PET-MAD-S 1.6 (machine-learned potential) run on ordered Sc0.5Al0.5N (space group Pm), Si(Al) center (site 3 of 4), substituted fraction x = 1/8 finished: ΔE_sub = 0.30 eV